DFT results

We ran r2SCAN on r2SCAN+rVV10 geometries on an N atom (bonded to 2 C and Si, and to Zn of the surface) of intact adsorbed SiMe3(NMe2) on fluorinated wurtzite ZnO(10-10), with 11.9 F per nm² (coverage 0.75 per nm²) (remark: the surface is metastable, as it has a lower form; a bond of the surface opens) and found that its net Bader charge of the nitrogen atom in the ground state is -1.44 e, its N Bader charge (core-hole state, incl. hole charge) is -1.30 e and its screening electrons gained by the adsorbate with the core hole (Bader count, which overstates charge transfer) is 0.19.

When a surface N atom (bonded to 2 H and Ga, and to Mo of the adsorbate; donating an H bond to N; level with the adsorbate-free surface's top heavy atom) beside intact adsorbed MoO2Cl2 on GaN(10-10) with one NH2 adsorbed at each top-layer Ga site and one H at each top-layer N site (adsorbate coverage of 1.01 per nm²) is calculated with r2SCAN on r2SCAN+rVV10 geometries, the net Bader charge of the nitrogen atom in the ground state is -1.35 e and the N Bader charge (core-hole state, incl. hole charge) is -1.31 e.

We ran r2SCAN on r2SCAN+rVV10 geometries on an N atom (bonded to 2 C and Zr, and to Ta of the surface; N-C 1.47 Å, N-Zr 2.19 Å, N-surface Ta 2.31 Å) of intact adsorbed ZrCp(NMe2)3 on TaN(100) (cubic, clean, distorted) (adsorbate coverage of 0.65 per nm²) (remark: the thin slab distorts; the surface is metastable, as it has a lower form) and found that its net Bader charge of the nitrogen atom in the ground state is -1.29 e, its N Bader charge (core-hole state, incl. hole charge) is -1.22 e and its screening electrons gained by the adsorbate with the core hole (Bader count, which overstates charge transfer) is 0.71.

When an N atom (in a molecule with no bond to the surface; bonded to 2 C and Hf; accepting an H bond from N; one of 4 alike) of intact adsorbed Hf(NMe2)4 on Si3N4(0001) (β phase, NH2: 6.0 nm⁻², NH: 6.0 nm⁻²) (adsorbate coverage of 0.67 per nm²) is calculated with r2SCAN on r2SCAN+rVV10 geometries, the net Bader charge of the nitrogen atom in the ground state is -1.30 e, the N Bader charge (core-hole state, incl. hole charge) is -1.20 e, the screening electrons gained by the adsorbate with the core hole (Bader count, which overstates charge transfer) is 0.07 and the range of initial-state N 1s core-level shifts among like atoms (max − min) is 0.40 eV.

We ran r2SCAN on r2SCAN+rVV10 geometries on an N atom (in C10H26MoN3O; bonded to C and Mo) of the adsorbed product of the step O-Mo(NtBu)2(NMe2)* + H2O → O-Mo(NtBu)(NHtBu)(NMe2)(OH)* (earlier: Mo(NtBu)2(NMe2)2 binds at O-H and loses NMe2 as HNMe2) on α-cristobalite SiO2(101) with 4.9 single silanols per nm² (coverage 0.61 per nm²) (remark: the product may have lower forms) and found that its net Bader charge of the nitrogen atom in the ground state is -1.05 e, its N Bader charge (core-hole state, incl. hole charge) is -1.02 e and its screening electrons gained by the adsorbate with the core hole (Bader count, which overstates charge transfer) is 0.17.

When Hf on Al's site next to Li on Al's site in wurtzite AlN in P63mc (charge -1) is calculated with r2SCAN, the Bader partial charge q on one nitrogen atom lying 3.4 Å from the defect center is -2.23 e, the Bader partial charge q on one aluminum atom lying 3.6 Å from the defect center is 2.39 e, the Al Bader charge (mean of 2 atoms, 4.0 Å from defect centre) is 2.40 e, the Bader partial charge q on one nitrogen atom lying 4.2 Å from the defect center is -2.40 e and the Al Bader charge (mean of 2 atoms, 4.3 Å from defect centre) is 2.40 e.

We ran r2SCAN on r2SCAN+rVV10 geometries on an N atom (in F2N; bonded to 2 F, and to N of the surface) of reacted NF3 (split into F2N (on N) and F (on Hf)) on aminated monoclinic HfO2(001), with 3.8 bridging NH2 and 3.8 bridging OH per nm² (coverage 0.95 per nm²) (remark: the surface is metastable, as it has a lower form; other products may be lower; less sure, as electrons probably drifted into a level that the hole pulls down) and found that its N Bader charge (core-hole state, incl. hole charge) is 0.30 e and its screening electrons gained by the adsorbate with the core hole (Bader count, which overstates charge transfer) is 0.70.

We ran r2SCAN on r2SCAN+rVV10 geometries on an N atom (bonded to 2 C and Hf; one of 2 alike) of intact adsorbed Hf(NEtMe)4 on pristine aluminum (111) substrate (adsorbate coverage of 0.69 per nm²) (remark: the hole is probably overscreened in this small cell) and found that its N Bader charge (core-hole state, incl. hole charge) is -1.19 e and its screening electrons gained by the adsorbate with the core hole (Bader count, which overstates charge transfer) is 0.65.

When N on P's site next to O on P's site in zinc-blende GaP in F-43m (charge +1, atom: N with 4 Ga at 1.96 to 2.09 Å, part of the defect) is calculated with r2SCAN, the net Bader charge on N in the ground state is -1.36 e.

We ran r2SCAN on an interstitial N atom (N_i) in tungsten semicarbide in No. 162 (energetically preferred kick-out site, N on the C site with the C atom pushed off-lattice, N coordinated by 6 W) and found that its net Bader charge of nitrogen is -1.65 e and its volume of the N atom's Bader basin is 8.7 Å³.

When an N atom (bonded to 2 C and Sn) of intact adsorbed Sn(NMe2)4 on pristine MgO(100) (adsorbate coverage of 0.71 per nm²) is calculated with r2SCAN on r2SCAN+rVV10 geometries, the net Bader charge of the nitrogen atom in the ground state is -1.30 e, the N Bader charge (core-hole state, incl. hole charge) is -1.20 e and the screening electrons gained by the adsorbate with the core hole (Bader count, which overstates charge transfer) is 0.13.

When B on N's site next to C on N's site in h-BN in P63/mmc (at the measured lattice, charge +3) is calculated with r2SCAN, the Bader partial charge q on one nitrogen atom lying 2.5 Å from the defect center is -2.20 e, the partial charge q from Bader analysis of one B atom 2.6 Å away from the defect center, the lower in signed value of 2 types there is 1.48 e, the Bader charge of one B atom 2.6 Å from the defect center (higher value of the 2 types at that distance) is 2.13 e, the Bader partial charge q on one nitrogen atom lying 2.9 Å from the defect center is -2.25 e, the B Bader charge (mean of 2 atoms, 2.9 Å from defect centre) is 2.20 e and the Bader partial charge q on one boron atom lying 3.0 Å from the defect center is 2.20 e.

When an N atom (bonded to 2 O and La of the surface) of reacted NF3 (split into NO (with O from the slab, on La and O) and 3 × F (on La)) on clean h-La2O3(0001) surface (adsorbate coverage of 0.83 per nm²) is calculated with r2SCAN on r2SCAN+rVV10 geometries (remark: other products may be lower; a little less sure, as it converged slowly), the N Bader charge (core-hole state, incl. hole charge) is 0.05 e and the screening electrons gained by the adsorbate with the core hole (Bader count, which overstates charge transfer) is 1.45.

When an N atom (in C4H13N2OTi; bonded to 2 C and Ti; one of 2 alike) of the adsorbed product of the step O-Ti(NMe2)3* + OH → O-Ti(NMe2)2(OH)* + NMe2 (earlier: Ti(NMe2)4 binds at O-H and loses NMe2 as HNMe2) on hydroxylated anatase TiO2(001), with 4.7 terminal OH per nm² (coverage 0.78 per nm²) is calculated with r2SCAN on r2SCAN+rVV10 geometries (remark: the real surface's full reconstruction is left out; the product may have lower forms), the net Bader charge of the nitrogen atom in the ground state is -1.25 e, the N Bader charge (core-hole state, incl. hole charge) is -1.18 e, the screening electrons gained by the adsorbate with the core hole (Bader count, which overstates charge transfer) is 0.15 and the range of initial-state N 1s core-level shifts among like atoms (max − min) is 0.10 eV.